Computed values

| crystal | space group | functional | result |
|---|---|---|---|
| Cu5Sc | P6/mmm | r2SCAN meta-GGA | reflectance (λ = 450 nm) 51 %; reflectance (λ = 550 nm) 56 %; reflectance (λ = 633 nm) 60 %; reflectance (λ = 650 nm) 61 % |
| RbTlBr2 | P4/mmm | r2SCAN+rVV10 | mh* (ab plane) 0.47 m0; hole effective mass along [001] 0.53 m0 |
| AgInB2F8 | P-3 | r2SCAN meta-GGA | C15 2.4 GPa |
| Al3AuCuNiZr3 | P-6 | r2SCAN meta-GGA | Fermi-level density of states g(EF) in the presence of SOC 0.39 per eV per atom |
| Al2Pd6Ca3 | Im-3m | r2SCAN meta-GGA | minimum palladium–aluminum bond distance d_min 2.56 Å; minimum calcium–palladium bond distance d_min 3.04 Å |
| ordered LiI0.75Br0.25 | Pmn21 | r2SCAN+rVV10 | electron effective mass 0.38 m0 |
| SnIn2IrBr | P4/mmm | r2SCAN+rVV10 | theoretical energy band gap 0.00 eV |
| Al3HfSc12 | P4/mmm | r2SCAN meta-GGA | logarithmic derivative of the magnetic moment with respect to volume 2.04; K 64.7 GPa |